Computed values

[DD-r2SCAN] α-quartz SiO2, O_i-Zr_Si, in its lowest form at each charge (remark: depends on the cell's size; not checked against measurements): charge-state -2 relaxation volume, Fermi level pinned to the valence band edge = 40.6 Å³, defect relaxation volume in charge state -2 at E_F = E_CBM = -0.7 Å³, dE_f/dε_∥ ((001) biaxial strain, tension positive, charge state -2, E_F = E_VBM) = -172 meV/%, lowest slope of formation energy vs. tensile strain among defect orientations, uniaxial stress along [100], charge -2, Fermi level at the valence band maximum = -160 meV/%, maximum strain derivative of the defect formation energy over orientations, uniaxial tension along [100], charge state -2, Fermi level at the VBM = 25 meV/%